Calculated properties

We ran optB88-vdW on PuRhGa [P-62m, #189] (remark: not the ground state) and found that its density of states within about 0.2 eV of the Fermi energy is 2.404 states/eV per atom, its spin polarization near the Fermi level is 69.56 % and its largest on-site spin moment is 4.971 μ_B. When Ga7N2P5 [I-4m2, #119] (+2.25% uniaxial strain along [001]) is calculated with r²SCAN, the hole effective mass m_h* harmonically averaged over directions is 0.211 mₑ, the strain energy is 3.189 meV/atom and the stress along the uniaxial loading direction (positive for tension) is 2.640 GPa. We ran HSE on BiVCl6 [R-3, #148] (+2% uniaxial strain along [0001]) and found that its magnetic moment is 0.25 μ_B/atom. When Pt2Ge3Se5 [R-3m, #166] (at 3 GPa) is calculated with HSE, the mean atomic volume is 19.1 Å3/atom. We ran HSE06@PBE on La4SeS3O4 [Cm, #8] and found that its calculated bandgap energy is 2.11 eV. When Ta2MoO8 [Cmm2] (+2.25% shear strain between [010] and [001]) is calculated with SCAN (remark: doubtful: the cells may differ in a second way, such as a distortion that only some of them made, so their differences needn't come from the stated change), the average electron effective mass is 1.79 mₑ. When Na2WBr6 [Fm-3m, #225] is calculated with DFT-LDA, the calculated bandgap energy is 0.00 eV. We ran PET-OMat-S (machine-learned potential) on TiNb4 [I4/m, #87] (at 3 GPa) and found that its mean atomic volume is 17.7 Å3/atom. When CO2 [P4_2/mnm, #136] is calculated with PET-OMAD-S+D3(BJ) (machine-learned potential), the G_VRH is 3.25 GPa, the modulus of elasticity (Hill average) is 8.13 GPa, the second-order elastic constant C11 is 7.21 GPa, the second-order elastic constant C12 is 3.17 GPa, the second-order elastic constant C13 is 5.88 GPa and the second-order elastic constant C33 is 9.12 GPa. Experimentally, CO2 (solid, Pa-3) has a Young's modulus of 13.12 GPa (80 K). When As8SeS5 [C2/m, #12] is calculated with mBEEF (remark: doubtful: it includes the strain energy of another functional's geometry), the formation energy from the elements is 0.00 eV/atom. When Ni3Fe [P6_3/mmc, #194] is calculated with DFT-LDA, the calculated bandgap energy is 0.00 eV. We ran EV93 on HfSn4Se10 [P-3m1] (-4.5% uniaxial strain along [1-100]) and found that its calculated bandgap energy is 0.35 eV.